DFT results

compound & symmetry & system & theory & remark & result \\
\hline
ordered Ba$_{0.125}$Ca$_{0.875}$Pb$_2$ & No. 6 & - & DFT (r2SCAN) & - & density of states within about 0.4 eV of the Fermi level 0.422 states/eV per atom \\
CoNiSi & No. 62 & point defect Mg$_\text{Co}$, sublattice concentration 1/8 & HSEsol & - & density of states within about 0.4 eV of the Fermi level 0.383 states/eV per atom \\
Hf$_4$VC$_5$ & No. 166 & - & vdW-DF2 & - & density of states within about 0.4 eV of the Fermi level 0.272 states/eV per atom \\
2H-NbSe$_2$ & - & point defect I$_\text{Se}$, sublattice concentration 1/16 & HSE06+D3(BJ) & doubtful: the cells may differ in a second way, such as a distortion that only some of them made, so their differences needn't come from the stated change & density of states within about 0.4 eV of the Fermi level 0.412 states/eV per atom \\
Ru$_2$NiCu & No. 123 & point defect Mn$_\text{Cu}$, sublattice concentration 1/9 & hybrid DFT (HSE06) & doubtful: the cells may be in different spin or electronic states, so their differences needn't come from the stated change & density of states within about 0.4 eV of the Fermi level 0.514 states/eV per atom; net spin moment of the cell 14.46 μB \\
Ti2VSi2 & P4/mbm & As substituting for Si, 1 in 12 & LAK & - & density of states within about 0.4 eV of the Fermi level 0.507 states/eV per atom \\
TaW$_2$ & No. 139 & - & MS1 & - & density of states within about 0.4 eV of the Fermi level 0.412 states/eV per atom \\
C15 TiCo2 & Fd-3m & Fe substituting for Co, 1 in 16 & DFT (r2SCAN) & - & density of states within about 0.4 eV of the Fermi level 1.062 states/eV per atom; spin polarisation near the Fermi level -32.65 %; largest spin moment on one atom 2.263 μB \\
Nb$_2$AlC MAX phase & - & point defect Br$_\text{C}$, sublattice concentration 1/8 & hybrid DFT (HSE06) & - & density of states within about 0.4 eV of the Fermi level 0.296 states/eV per atom \\
PdNi$_2$Si$_3$ & No. 99 & point defect Sb$_\text{Si}$ (site 1 of 6), sublattice concentration 1/24 & hybrid DFT (HSE06) & - & density of states within about 0.4 eV of the Fermi level 0.266 states/eV per atom \\
Sc$_4$HfN$_4$ & No. 87 & - & MS-PBEl & - & density of states within about 0.4 eV of the Fermi level 0.319 states/eV per atom \\
WPd$_{12}$ & No. 204 & - & rev-vdW-DF2 & - & density of states within about 0.4 eV of the Fermi level 1.165 states/eV per atom \\
AuTeH & P-1 & Bi substituting for Te, 1 in 12 & optPBE-vdW & - & density of states within about 0.4 eV of the Fermi level 0.143 states/eV per atom \\
Ti2Al & I4/mmm & - & HISS & - & density of states within about 0.4 eV of the Fermi level 0.450 states/eV per atom \\
Mo3PtSe4Te4 & R3m & - & MVS & - & density of states within about 0.4 eV of the Fermi level 0.301 states/eV per atom \\
ordered SrMg$_2$Sn$_{0.5}$Ge$_{1.5}$ & No. 21 & point defect Ca$_\text{Sr}$, sublattice concentration 1/6 & DFT (r2SCAN) & doubtful & density of states within about 0.4 eV of the Fermi level 0.175 states/eV per atom \\
Sr$_{19}$YAg$_8$Zn$_4$ & No. 8 & - & DFT (PBEsol) & - & density of states within about 0.4 eV of the Fermi level 0.843 states/eV per atom \\
Mg2Mo3O8 & P63mc & W substituting for Mo, 1 in 6 & vdW-DF2 & doubtful: a label or description may not fit the structure that was computed & density of states within about 0.4 eV of the Fermi level 0.071 states/eV per atom \\
Sn$_2$GeC & No. 12 & - & SG4 & - & density of states within about 0.4 eV of the Fermi level 0.158 states/eV per atom \\
AlB2-type YSi$_2$ & - & point defect As$_\text{Si}$, As doping level: 6.25% & hybrid DFT (HSE06) & - & density of states within about 0.4 eV of the Fermi level 0.422 states/eV per atom \\
SrAg6As2 & P4/mmm & - & r²SCAN+SOC & - & density of states within about 0.4 eV of the Fermi level 0.300 states/eV per atom \\
ordered Na$_{0.625}$Li$_{0.375}$ & No. 229 & point defect Hf$_\text{Na}$ (next to 8 Na), sublattice concentration 1/20 & DFT (r2SCAN) & - & density of states within about 0.4 eV of the Fermi level 0.546 states/eV per atom \\
Mg$_3$Y$_3$Au$_2$Cu & No. 157 & point defect Cu$_\text{Mg}$ (q = 0), 27-atom host supercell & HSEsol & - & density of states within about 0.4 eV of the Fermi level 0.648 states/eV per atom \\
bcc Fe & Im-3m & Pd substituting for Fe, 6.25% Pd & DFT (r2SCAN) & - & density of states within about 0.4 eV of the Fermi level 0.666 states/eV per atom; spin polarisation near the Fermi level -60.21 %; net spin moment of the cell 41.02 μB; largest spin moment on one atom 2.897 μB \\